DFT results

L12 MnNi3 / r2SCAN+rVV10 (remark: doubtful: the average over energy may be far from the value at the Fermi level itself, and can even change the other way) / electronic density of states near the Fermi level (within about 0.4 eV) 0.638 states/eV per atom / near-EF spin polarization -30.96 %
mitrofanovite Pt3Te4 / MS-PBEl / electronic density of states near the Fermi level (within about 0.4 eV) 0.329 states/eV per atom
Ba2GaAsP (#59), neutral native arsenic interstitial, 30-atom host supercell / HSE06 / electronic density of states near the Fermi level (within about 0.4 eV) 0.257 states/eV per atom
MgAg6Al (#123), neutral missing aluminum atom, 32-atom host supercell / r2SCAN / electronic density of states near the Fermi level (within about 0.4 eV) 0.281 states/eV per atom
Ni2Co4PdPt (#6) / PBEsol / electronic density of states near the Fermi level (within about 0.4 eV) 1.066 states/eV per atom / near-EF spin polarization -56.97 % / maximum local spin moment 1.798 μB / ΔE_mix vs. P3m1 NiCo2Pd and P3m1 NiCo2Pt -2.788 meV/atom
φ-AgIn2, tantalum substitutional on indium, 1 out of 16 / PBEsol / electronic density of states near the Fermi level (within about 0.4 eV) 0.454 states/eV per atom
TaMo2S6, neutral missing sulfur atom (next to 2 Mo and 1 Ta) in a sheet, 27-atom host supercell / HISS / electronic density of states near the Fermi level (within about 0.4 eV) 0.151 states/eV per atom
Sc2ZnAl3 (#194), tin substitutional on zinc, 1 out of 6 / r2SCAN+D3(BJ) / electronic density of states near the Fermi level (within about 0.4 eV) 0.605 states/eV per atom
TaW2MoSe8 (P-6m2), neutral Li interstitial, 36-atom cell / r2SCAN / electronic density of states near the Fermi level (within about 0.4 eV) 0.352 states/eV per atom
MoSn2O6 (#136) / PBEsol / electronic density of states near the Fermi level (within about 0.4 eV) 0.348 states/eV per atom / near-EF spin polarization 24.36 % / maximum local spin moment 0.607 μB
luzonite (Cu3AsS4) / mBEEF / electronic density of states near the Fermi level (within about 0.4 eV) 0.176 states/eV per atom
ZrNi5Si (P4/mmm), Pt substituting for Ni (12-fold site), 1 in 20 / LDA / electronic density of states near the Fermi level (within about 0.4 eV) 0.338 states/eV per atom